Calculated properties

r²SCAN+rVV10 gives Pnma CaMnO3(100) on Pm-3m Sr3BiN(110) a work of separation of 1.78 J/m², a shortest distance across of 2.40 Å and an interface dipole of 3.61 eV.